## U3Ge (space group Pm-3m), (111) surface
DFT-r2SCAN results
work function: 3.48 eV

## Be15PbSe8S8 (space group Fmm2)
r²SCANh results
volume: 16.7 Å³ per atom

## PtLaGe (space group I41md), (101) surface
DFT-r2SCAN results
surface energy: 1.24 J/m²

## Mg3Ag2 (space group R-3m), neutral Mg vacancy, Mg-rich
DFT-r2SCAN results
formation energy: 0.08 eV

## chalcopyrite lithium indium ditelluride
r²SCAN+rVV10 results
density: 4.77 g/cm³
energy above competing phases: -33 meV/atom
cohesive energy: 3.05 eV/atom
experimental value: density = 4.87 g/cm³ (tetragonal)

## V2PbSr2O8 (space group R3m), (0001) surface
r²SCAN+U results
surface energy: 0.61 J/m²

## BaZnBO3F (space group P-6)
r²SCAN's harmonic phonons results
zero-point shift of the gap at a fixed lattice, with r2SCAN's phonons: -559 meV
shift of the gap at 300 K at a fixed lattice, with r2SCAN's phonons: -804 meV

## ordered Cd0.75Zn0.25Se (space group P-43m)
G0W0 with the Wannier-Mott model (from r²SCAN) results
remark: with the binding by the Wannier-Mott model
theoretical optical gap by G0W0 and the Bethe-Salpeter equation: 1.86 eV
energy of the lowest direct exciton by G0W0 and the Bethe-Salpeter equation: 1.86 eV